Simulation summary

amorphous InGaZnO4 (cooled at 270 K/ps), O atom (bonded to 1 In and 2 Ga; 3.42 Å from the defect) at an O vacancy (charge 0; the missing O was bonded to 1 In and 2 Zn; nearest metals Zn at 1.4 Å, In at 1.7 Å, Zn at 1.8 Å, In at 3.2 Å and Zn at 3.5 Å); DFT (r2SCAN) (remark: such values missed their lab check; a learned potential made the glass; the structure isn't a minimum in HSE06); ¹⁷O quadrupolar coupling constant C_Q 4.38 MHz; quadrupolar asymmetry 0.33